At the DFT (r2SCAN) level, Cu2IrO5 (C2/c) shows a formation energy of -0.7 eV/atom. According to DFT (r2SCAN), a (0001) slab of hexagonal Ir₃Sn₂Bi (P-62m, No. 189) has a WF of 4.5 eV. At the DFT (r2SCAN) level, rhombohedral PtAu₃H (R3m, No. 160) shows a formation energy of 0.1 eV/atom. At the DFT (r2SCAN) level, trigonal Li₂ThAs₂ (P-3m1, No. 164) shows a compression modulus of 55 GPa. According to an optimally tuned hybrid (PBE-based, with a spin-orbit correction), InP (indium phosphide) has a calculated band gap indirectness (E_dir − E_g) from the optimally tuned hybrid of 0.00 eV. According to Boltzmann equation in r²SCAN+rVV10, Rb4Mg3Hg3Te8 (I222) (temperature: 300) has an average lattice thermal conductivity at 300 K (r2SCAN+rVV10) of 0.29 W/m-K, a lowest directional κ_L at 300 K (r2SCAN, phonon BTE) of 0.24 W/m-K, a ratio of maximum to minimum directional lattice thermal conductivity at 300 K from the Boltzmann transport equation with the r2SCAN functional of 1.40, a mean phonon Γ/ω at 300 K (r2SCAN BTE) of 7.67 % and a relative coherence contribution to the lattice thermal conductivity at 300 K (BTE, r2SCAN) of 37.59 %. According to r²SCAN+rVV10, without spin-orbit coupling, over all directions, orthorhombic GeSi₂As₃ (Cmc2₁, No. 36) has an average electron effective mass of 0.33 m_0. At the r²SCAN+rVV10 level, a (110) slab of tetragonal NdHf₃S₆ (I4₁/amd, No. 141) shows a WF of 3.5 eV.